Computed values

ordered Hf0.75Zr0.25CoNiIn (P-43m); DFT-HSE06; volume 16 Å3/atom
TaWS3Se, P at the S position (P_S) (site 1 of 3) in a sheet, site fraction 1/18; DFT-r2SCAN; mean density of states in a window of roughly ±0.4 eV centred on E_F 0.387 states/eV per atom
TiPd2Zn (I4/mmm), V substituting for Ti, 1 in 8; r2SCAN+rVV10; ΔE_sub 0.9 eV
ordered Cd0.25Zn0.75Se0.5Te0.5 (11-20) (P3m1), d_slab = 10.5 Å; DFT-HSE06; γ_surf 0.1 J m⁻²